First-principles data

According to r2SCAN+rVV10, the reaction Al-O-H* + SiCl4 → Al-O-SiCl3* + HCl (next cycle's ligand exchange; following O-H* + AlMe3 → O-AlMe2* + CH4 and then O-AlMe2* + H2O → O-AlMe(OH)* + CH4 and then O-AlMe(OH)* + H2O → O-Al(OH)2* + CH4; the grafted Al is bonded to one O and one OH of the surface) on α-cristobalite SiO2(101) with 4.9 single silanols per nm² (1.63 nm² cell) (remark: this method missed its lab check on barriers; a barrierless path may exist; the starting surface has a lower form) has an E(TS) − E(adsorbed reactants) of 0.31 eV, a saddle-point energy relative to the reactant asymptote of -0.19 eV, a ΔE‡_rev (adsorbed products → TS) of 0.90 eV and a largest energy rise from any state to any later state along the reaction coordinate, including product desorption of 0.31 eV.